First-principles data

AuRhF₆ [C2/m, no. 12] / r2SCAN+rVV10 / formation energy: -1.39 eV atom⁻¹
TlSmGeS4 [P21/m] / r2SCAN+rVV10 / m*_DOS (electrons): 0.92 m_e / effective density of states at the conduction band edge at 300 K: 2.2e+19 per cm³ / energy difference between the first and second conduction bands: 0.39 eV / effective hole mass: 1.1 m_e / mdh*: 1.7 m_e / effective density of states in the valence band at 300 K: 5.6e+19 per cm³
BaLaAgTe2Se [Cmcm] / r2SCAN+rVV10 / valence-band separation Ev1 − Ev2: 0.00 eV
ZnTiAs₂O₆ [Cm, no. 8] / r²SCAN / bulk modulus: 72 GPa
SrPdSn [P6̄2m, no. 189] / r²SCAN / bulk resistivity times mean free path along the axis where the product is largest: 23.1 ×10⁻¹⁶ Ω m²
Sc₃Ni₂Ir [P4/mmm, no. 123] / r²SCAN / N_3d(EF) of Sc in states/(eV·Sc atom): 0.40 / N_3d(EF) of Ni in states/(eV·Ni atom): 0.44 / N_5d(EF) of Ir in states/(eV·Ir atom): 0.23
perovskite RbCaH₃ / GW (G₀W₀@r2SCAN) / theoretical direct band gap: 6.21 eV / Z_VBM: 0.78 / QP renormalization factor Z_CBM: 0.83 / theoretical band gap with SOC: 6.20 eV / theoretical SOC-corrected minimum direct gap: 6.20 eV
Sr₂Pd₆P [C2/m, no. 12] / r²SCAN / DOS at the Fermi level: 0.46 per eV per atom
Gd2Ni2In [Cmmm] / r²SCAN / bulk modulus: 81 GPa
AcTeF [P6̄m2, no. 187] / r2SCAN+rVV10 / mean atomic volume: 26.3 Å3/atom
Ti₄VFe₅ [P4/mmm, no. 123] / r²SCAN / shear modulus of elasticity: 72.6 GPa / E: 171 GPa / Poisson coefficient: 0.18 / density ρ: 6.50 g/cm^3 / bulk modulus −V(∂P/∂V): 88.2 GPa / Ranganathan–Ostoja-Starzewski anisotropy index: 0.09
Ag₂Ga₂Bi [I4/mmm, no. 139] / r²SCAN / shear modulus of elasticity: 14.6 GPa / E: 40.9 GPa / Poisson coefficient: 0.40 / density ρ: 9.08 g/cm^3 / bulk modulus −V(∂P/∂V): 70.5 GPa / Ranganathan–Ostoja-Starzewski anisotropy index: 3.2
Li4CoH6 [P4/mnc] / HSE06 / theoretical energy gap: 0.00 eV
RbEuMnO₃ [Cmcm, no. 63] / r2SCAN+U / m*_DOS (electrons): 12 m_e / effective density of states at the conduction band edge at 300 K: 1e+21 per cm³ / energy difference from the first conduction band to the next with the same spin: 0.00 eV / effective hole mass: 7.2 m_e / mdh*: 7.8 m_e / effective density of states in the valence band at 300 K: 5.5e+20 per cm³
Mo₂Cr [P3̄m1, no. 164] / r²SCAN / plasma energy ħω_p: 5.04 eV / square root of the mean-square Fermi velocity: 6.66 ×10⁵ m/s / electrical resistivity times electron MFP: 13.3 ×10⁻¹⁶ Ω m² / lowest plasma frequency ωp: 4.92 eV / maximum plasma frequency: 5.28 eV / electrical resistivity times electron mean free path (ρ·λ) for transport along the best axis: 11.9 ×10⁻¹⁶ Ω m²
Li₂FeP₂O₇ [P2₁, no. 4] / r2SCAN+U / effective mass of electrons: 39.00 m_e